Calculated properties

Formula	System	Functional	Remark	Result
amorphous Ga-Zn oxide (Ga:Zn = 2:1)	Ga atom (neighbours O at 1.81, 1.82, 1.86 and 1.88 Å; nearest metal Ga at 2.76 Å; 7.75 Å from the defect) at an O vacancy holding one H (charge 0; as H on metal; the missing O was bonded to 2 Ga and 1 Zn; nearest metals Ga at 1.8 Å, Ga at 1.8 Å, Zn at 2.2 Å, Ga at 3.0 Å and Zn at 3.1 Å)	r2SCAN	not checked against measurements; a learned potential made the glass; this method's Ga and In couplings were 30 to 70% too small in two measured radicals; the isotropic part lacks core polarization; this form is never the stable one in HSE06	isotropic ⁶⁹Ga hyperfine interaction A$_{iso}$ 34.4 MHz; ⁶⁹Ga principal hyperfine coupling (smallest in magnitude) 33.1 MHz; ⁶⁹Ga HFC tensor principal value of intermediate magnitude 33.5 MHz; ⁶⁹Ga HFC tensor principal value of greatest magnitude 36.7 MHz
hexagonal GaN	Re$_{Ga}$ center, charge +1, spin 1/2, about Cs symmetry, nucleus: Ga with 4 N at 1.93 to 1.98 Å, 3.28 Å from the atom with the most spin, mean of 2 alike	PBEsol on HSE06 geometries	-	⁶⁹Ga quadrupole coupling constant 11.8 MHz; spin density integrated over the atom's Voronoi cell 0.008 electrons